First-principles data

CdMg2P2 (I-42d) by r2SCAN -> binding energy of a hydrogen-like donor 23.4 meV, orbital radius of a hydrogen-like donor 21.2 Å, static permittivity that screens a point charge 14.2
ZrSiO4 (Ia-3d) by a learned potential, on slabs that it relaxed and DFT didn't -> mean surface energy of the equilibrium shape, from slabs that a learned potential relaxed and DFT didn't 1.32 J/m², share of the equilibrium shape on its main form of face, from slabs that a learned potential relaxed and DFT didn't 89 %, flatness of the equilibrium shape, from slabs that a learned potential relaxed and DFT didn't 1, elongation of the equilibrium shape, from slabs that a learned potential relaxed and DFT didn't 1, sphericity of the equilibrium shape, from slabs that a learned potential relaxed and DFT didn't 0.93
PrHSe (P6_3/mmc) by r2SCAN (remark: 4f moments left out) -> net moment 0.00 μB per atom
SrRuO5 (P-1) by r2SCAN+U -> calculated band gap 1.08 eV
MgTlF3 (P6_3/mmc) by HSE06 -> calculated least direct gap 5.85 eV
Ga2Ni4Ge5 (R-3m) by PBEsol -> bulk modulus 127 GPa
Ba2CaIn2O6 (I4/mmm) by HSE06 -> volume 15.9 Å³ per atom
Ca5LaCoGe5 (P21/m) by r2SCAN -> bulk modulus 48 GPa
ZnSrPF (P4/nmm) by HSE06 -> calculated least direct gap 1.71 eV, calculated band gap with spin-orbit coupling 1.69 eV
SrIr4Al2Si2 (I4/mmm) by r2SCAN -> shear modulus 111 GPa, Young's modulus 272 GPa
MoW7SnMg23O48 (P1) by r2SCANh -> density 5.75 g/cm³
Ba12H5I12F7 (P222) by HSE06 -> calculated least direct gap 4.68 eV, calculated band gap with spin-orbit coupling 4.54 eV, density 5.18 g/cm³, energy above competing phases 1 meV/atom
Ga16Ir15 (R-3m) by r2SCAN -> bulk modulus 231 GPa
FeNi6Si (Fm-3m), (331) surface by r2SCAN -> surface energy 2.43 J/m²
Co2Si-type Sr2Ge(010) by r2SCAN (remark: on (010), C next to Sr, H to Ge and Sr) -> barrier to splitting gaseous CH4 in r2SCAN 0.90 eV, barrier to splitting adsorbed CH4 in r2SCAN 1.04 eV, transition-state energy for splitting CH4 in r2SCAN 0.90 eV, energy of CH4's fragments side by side in r2SCAN -0.58 eV
RbSbO3 (Pnn2) by r2SCAN+rVV10 -> bulk modulus 94 GPa
WSm6O12 (R-3) by r2SCAN -> bulk modulus 149 GPa
K4NiPtC4 (P-3m1) by r2SCAN+rVV10 -> calculated band gap 0.58 eV
Ga15PdO17F15 (P2) by r2SCAN+rVV10 -> volume 10.7 Å³ per atom
GeSiS3 (P2_1/c) by DD-r2SCANH with spin-orbit coupling -> excess of the least direct gap over the band gap by DD-r2SCANH 0.15 eV
V3Mn3O8 (P-1) by r2SCAN -> energy of formation -2.38 eV per atom
CaRb2O2 (Pbcn) by the study of doping limits (r2SCAN, against HSE06's band edges) -> n-type doping limit below the conduction-band bottom 0.68 eV
Ti5S2 (I4/mmm) by r2SCAN+rVV10 -> shear modulus 65 GPa, Young's modulus 161 GPa
BN (P-3c1) by r2SCAN+D4 -> barrier to sliding 0.05 meV/Å², barrier to sliding, at the harder gap if there are two 1.04 meV/Å²
W3SeF16 (P1) by r2SCAN+rVV10 -> net moment 0.00 μB per atom
NiGaSn (Cmce), (210) surface, no spin by r2SCAN -> work function 4.33 eV
As2S9(111) (I2_13) by r2SCAN+rVV10 (remark: may be polar) -> surface energy 0.12 J/m²
Mo5ReSi2 (P4mm) by PBEsol -> density 10.39 g/cm³, energy above competing phases 143 meV/atom, states at Fermi level 0.60 per eV per atom
RbSi2O7As (P4_2/m) by HSE06 -> calculated band gap 5.70 eV
Co3MnWTiGe3(010) (Pmn2_1) by RPBE (remark: on (010), N next to Co and Mn, H to Co) -> barrier to splitting gaseous NH3 in RPBE 0.10 eV, barrier to splitting adsorbed NH3 in RPBE 0.68 eV, transition-state energy for splitting NH3 in RPBE 0.1 eV
Co4Zr3Si4 (I4/mmm) by LDA -> energy of formation -0.92 eV per atom
Ca17CuMo6O35F (P1) by HSE06 -> calculated band gap 2.03 eV